Q: What does transition-state theory on HSE06-D3(BJ)//r²SCAN+rVV10 give for tricarbonyl(2,3-dimethylbutadiene)ruthenium adsorbed on amorphous HfO2 with no terminating surface groups (surface cell area 1.19 nm²) (remark: not checked against measurements; one patch of a glass that a learned potential made)?
A: The Arrhenius activation energy of molecular desorption (250 °C) is 1.25 eV, the log10 of the rate constant of molecular desorption in s⁻¹ (150 °C) is 3.8, the log10 of the rate constant of molecular desorption in s⁻¹ (250 °C) is 6.7, the log10 of the rate constant of molecular desorption in s⁻¹ (350 °C) is 8.6 and the log10 of the rate constant of molecular desorption in s⁻¹ (450 °C) is 10.0.

Task: estimate the optB88-vdW//r²SCAN+rVV10 result for the reaction Ir(MeCp)(chd) → C12H14Ir* + H* (by C-H scission; Ir(MeCp)(chd) = (1,3-cyclohexadiene)(methylcyclopentadienyl)iridium) at a full inhibitor layer of aniline (bound by aniline → C6H6N* + ½ H2; 5.4 per nm²) on clean Cu(111) (surface cell area 1.48 nm²) (remark: not checked against measurements; a surface atom is drawn up, over an unknown barrier; from a constrained structure, not a true saddle).
Answer: transition-state energy (relative to the separated reactants) 2.20 eV, activation barrier (from the adsorbed state) 2.85 eV and shift of the transition-state energy by the inhibitor (inhibited less uninhibited surface, each at its best site) 1.82 eV

Task: estimate the transition-state theory on r²SCAN+rVV10 result for the reaction Hf(NMe2)4 → C8H23HfN4* + H* (by C-H scission; Hf(NMe2)4 = tetrakis(dimethylamido)hafnium) at a full inhibitor layer of FC6H4NH2 (bound by FC6H4NH2 → C6H5NF* + ½ H2; 2.7 per nm²) on clean W(110) (10 Pa gas pressure, 1.48 nm² cell) (remark: not checked against measurements; other bonds change too; with estimated vibrations).
Answer: log10 of the reaction probability per collision (250 °C) 0.0

Q: What does transition-state theory on r²SCAN+rVV10 give for tricarbonyl(trimethylenemethane)ruthenium adsorbed on a full inhibitor layer of diethyl sulfide (bound by Et2S → C2H5S* + C2H5*; 2.2 per nm²) on bare TiN(100) surface (10 Pa gas pressure, 1.78 nm² cell) (remark: not checked against measurements; with estimated vibrations)?
A: The log10 of the equilibrium fractional coverage by the intact molecule, ignoring reactions (250 °C) is -6.2.

Q: What does transition-state theory on ωB97M-V//r²SCAN+rVV10 give for the reaction [C6H6N]H* + Ru(EtCp)2 → [C6H6N]Ru(EtCp)* + EtCpH (Ru(EtCp)2 = bis(ethylcyclopentadienyl)ruthenium) at a full inhibitor layer of aniline (bound by aniline → aniline*; 0.9 per nm²) on F-terminated amorphous Al2O3 (7.2 F nm⁻²) (10 Pa gas pressure, 1.11 nm² cell) (remark: not checked against measurements; an unconfirmed saddle; one patch of a glass that a learned potential made; the slab has a lower form; with estimated vibrations)?
A: The Arrhenius activation energy of the reaction from the adsorbed state (250 °C) is 2.30 eV, the log10 of the rate constant of the reaction from the adsorbed state in s⁻¹ (250 °C) is -8.6, the log10 of the reverse rate constant in s⁻¹ (250 °C) is 7.4 and the log10 of the reaction probability per collision (250 °C) is -18.5.

Task: estimate the transition-state theory on rev-vdW-DF2//r²SCAN+rVV10 result for the reaction N-H* + Ru(EtCp)2 → N-Ru(EtCp)* + EtCpH (Ru(EtCp)2 = bis(ethylcyclopentadienyl)ruthenium) on θ-TaN(0001), with a full layer of NH in the places of the next N (0.89 nm² cell, gas at 10 Pa) (remark: this method missed its lab check on sticking probabilities; a structure isn't fully relaxed; crowded by its periodic images; its electronic state is in doubt).
Answer: Arrhenius activation energy of the reaction from the adsorbed state (250 °C) 3.23 eV, log10 of the rate constant of the reaction from the adsorbed state in s⁻¹ (250 °C) -17.3, log10 of the reverse rate constant in s⁻¹ (250 °C) -2.0 and log10 of the reaction probability per collision (250 °C) -27.3

Task: estimate the r²SCAN+rVV10 result for dicarbonyl(cyclopentadienyl)cobalt adsorbed on a full inhibitor layer of (dimethylamino)trimethylsilane (bound by SiMe3(NMe2) + H* → SiC3H9* + C2H7N; 2.8 per nm²), less one molecule per cell, on a-SiO2 with an OH site density of 4.1 sites/nm² (surface cell area 1.45 nm²) (remark: one patch of a glass that a learned potential made; the slab has a lower form).
Answer: shortest distance from the molecule's Co to an inhibitor's H 2.93 Å, height of the precursor's Co above the undisturbed layer's top heavy atom 1.0 Å and net Bader charge of the adsorbed molecule 0.01 e

Q: What does transition-state theory on rev-vdW-DF2//r²SCAN+rVV10 give for H2O adsorbed on a full inhibitor layer of chlorotrimethylsilane (bound by SiMe3Cl → SiC3H8Cl* + ½ H2; 2.5 per nm²) on clean Ru(0001) (surface cell area 1.57 nm²) (remark: r2SCAN+rVV10 missed its lab check on layers' densities and losses; includes a rearrangement of the surface; some of the layer's molecules broke further as it was packed)?
A: The Arrhenius activation energy of molecular desorption (250 °C) is 0.34 eV, the log10 of the rate constant of molecular desorption in s⁻¹ (150 °C) is 12.2 and the log10 of the rate constant of molecular desorption in s⁻¹ (250 °C) is 13.0.

Task: estimate the optB88-vdW//r²SCAN+rVV10 result for tetrakis(dimethylamido)hafnium adsorbed on a full inhibitor layer of butanethiol (bound by BuSH + OH* → C4H9S* + H2O; 5.5 per nm²), less one molecule per cell, on hydroxylated wurtzite ZnO(0001) (5.6 bridging OH/nm²) (surface cell area 1.44 nm²) (remark: not checked against measurements; the polar slab has an unscreened field).
Answer: molecular adsorption energy (negative if bound) -0.80 eV

Q: What does transition-state theory on HSE06-D3(BJ)//r²SCAN+rVV10 give for the reaction Si-H* + HfCp(NMe2)3 → Si-Hf(C5H5)(NMe2)2* + HNMe2 (HfCp(NMe2)3 = (cyclopentadienyl)tris(dimethylamido)hafnium) on Si0.5Ge0.5(100)-(2×1), with one H on each dimer atom (1.22 nm² cell, gas at 10 Pa) (remark: r2SCAN+rVV10 missed its lab check on sticking probabilities; one random arrangement of the alloy; with estimated vibrations)?
A: The log10 of the net rate per site in s⁻¹, ignoring competing reactions (150 °C) is 0.1, the log10 of the net rate per site in s⁻¹, ignoring competing reactions (250 °C) is -0.4, the log10 of the net rate per site in s⁻¹, ignoring competing reactions (350 °C) is -0.7 and the log10 of the net rate per site in s⁻¹, ignoring competing reactions (450 °C) is -0.9.

Q: What does optB88-vdW//r²SCAN+rVV10 give for tricarbonyl(trimethylenemethane)ruthenium adsorbed on a full inhibitor layer of (dimethylamino)trimethylsilane (bound by SiMe3(NMe2) → SiC3H9* + C2H6N*; 1.1 per nm²), less one molecule per cell, on Mo(110) surface covered by half a monolayer of oxygen on triply coordinated sites in a (2×1) pattern (surface cell area 1.82 nm²) (remark: not checked against measurements)?
A: The molecular adsorption energy (negative if bound) is -0.84 eV.

Q: What does transition-state theory on rev-vdW-DF2//r²SCAN+rVV10 give for the reaction Ru(EtCp)2 → C14H17Ru* + H* (by C-H scission; Ru(EtCp)2 = bis(ethylcyclopentadienyl)ruthenium) at a full inhibitor layer of aniline (bound by aniline → C6H6N* + H*; 2.7 per nm²) on adsorbate-free (010) face of NiSi (Miller indices referred to the Pnma cell with b shortest) (10 Pa gas pressure, 1.13 nm² cell) (remark: not checked against measurements; from a constrained structure, not a true saddle; the slab has a lower form; the top may be a constrained point on the way into the layer; with estimated vibrations)?
A: The Arrhenius activation energy of the reaction from the adsorbed state (250 °C) is 1.71 eV, the log10 of the rate constant of the reaction from the adsorbed state in s⁻¹ (250 °C) is -3.4, the log10 of the reverse rate constant in s⁻¹ (250 °C) is -0.9 and the log10 of the reaction probability per collision (250 °C) is -14.1.

Task: estimate the transition-state theory on HSE06-D3(BJ)//r²SCAN+rVV10 result for the reaction Ru(C6H6)(chd·H)* + H2 → Ru(chd·H)(H2)* + C6H6 (with the co-reactant's H-H bond parted) on amorphous WO3 with 4.1 OH per nm² (a model of tungsten's native oxide), carrying the product of O-H* + Ru(C6H6)(chd) → O-Ru(C6H6)(chd·H)* (1.46 nm² cell, gas at 10 Pa) (remark: not checked against measurements; a higher saddle may lie on the way; a lower path may exist; an unconfirmed saddle; one patch of a glass that a learned potential made; with estimated vibrations).
Answer: Arrhenius activation energy of the reaction from the adsorbed state (250 °C) 0.57 eV, log10 of the rate constant of the reaction from the adsorbed state in s⁻¹ (250 °C) 6.1 and log10 of the reaction probability per collision (250 °C) -5.9

Q: What does transition-state theory on optB88-vdW//r²SCAN+rVV10 (no better than guessing on published processes) give for the initial uptake of bis(ethylcyclopentadienyl)ruthenium with no inhibitor on bare Ru(0001) versus β-Si3N4(0001) with 6.0 Si-H and 6.0 NH per nm² (precursor gas at 10 Pa) (remark: r2SCAN+rVV10 missed its lab check on sticking probabilities; first steps on ideal surfaces, not a film's selectivity; this approach missed its lab check on selectivity; uptake on Ru(0001) may be too high)?
A: The log10 of the uptake rate on Ru(0001) over that on H-terminated Si3N4 (150 °C) is 25.2, the log10 of the uptake rate on Ru(0001) over that on H-terminated Si3N4 (250 °C) is 21.3 and the log10 of the uptake rate on Ru(0001) over that on H-terminated Si3N4 (350 °C) is 18.6.

Task: estimate the transition-state theory on optB88-vdW//r²SCAN+rVV10 result for the reaction C2H5O* + H2O → EtOH + OH* at a full inhibitor layer of ethanol (bound by EtOH → C2H5O* + ½ H2; 4.2 per nm²) on clean Pt(111) (10 Pa gas pressure, 1.67 nm² cell) (remark: r2SCAN+rVV10 missed its lab check on layers' densities and losses; other bonds change too).
Answer: Arrhenius activation energy of the reaction from the adsorbed state (250 °C) 1.31 eV, log10 of the rate constant of the reaction from the adsorbed state in s⁻¹ (250 °C) 0.7, log10 of the reverse rate constant in s⁻¹ (250 °C) 4.6, Arrhenius activation energy of desorption of the gaseous product (250 °C) 0.75 eV, log10 of the rate constant of desorption of the gaseous product in s⁻¹ (250 °C) 9.7 and log10 of the reaction probability per collision (250 °C) -9.9

Q: What does transition-state theory on r²SCAN+rVV10 give for the reaction [C4H9S]* + Hf(NMe2)4 → NMe2* + [C4H9S]Hf(NMe2)3 (Hf(NMe2)4 = tetrakis(dimethylamido)hafnium) at a full inhibitor layer of butanethiol (bound by BuSH → C4H9S* + ½ H2; 7.0 per nm²) on bare Rh(111) (0.99 nm² cell, gas at 10 Pa) (remark: not checked against measurements; a surface atom is drawn up, over an unknown barrier; an inhibitor lifts off the surface, over an unknown barrier; from a constrained structure, not a true saddle; r2SCAN+rVV10's magnetism here may be an artefact; the final products' energy is unknown; with estimated vibrations)?
A: The log10 of the net rate per site in s⁻¹, ignoring competing reactions (150 °C) is -45.5, the log10 of the net rate per site in s⁻¹, ignoring competing reactions (250 °C) is -38.1 and the log10 of the net rate per site in s⁻¹, ignoring competing reactions (350 °C) is -33.1.